Simulation summary

| crystal | space group | functional | lowest optical phonon at the zone centre (negative if imaginary) [cm⁻¹] |
|---|---|---|---|
| KRbLa₂O₄ | No. 187 | PBEsol | 35.80 |
| Hf₃Ta₂CrN₆ | No. 156 | MACE-MPA-0 (machine-learned potential) | 44.24 |